silanol-terminated SiO2 (α-cristobalite, (101) face) with 4.9 single ≡Si–OH sites per nm², C atom (in C5CrO5; bonded to O and Cr; C-O 1.15 Å, C-Cr 1.89 Å; one of 4 alike) of the adsorbed product of the step Cr(CO)6 → Cr(CO)5* + CO, coverage 0.61 × 10¹⁴ cm⁻² by r2SCAN+rVV10 (remark: the product may have lower forms) → z coordinate relative to the highest non-hydrogen atom of the slab without adsorbate 1.1 Å
hydroxyl-terminated α-Al2O3(0001) at a bridging OH coverage of 15.3 nm⁻², C atom (in C4H10AlO; bonded to 3 H and C; one of 2 alike) of the adsorbed product of the step O-H* + AlMe2(OiPr) → O-AlMe(OiPr)* + CH4, coverage 0.73 × 10¹⁴ cm⁻² by r2SCAN+rVV10 (remark: the product may have lower forms) → z coordinate relative to the highest non-hydrogen atom of the slab without adsorbate 3.9 Å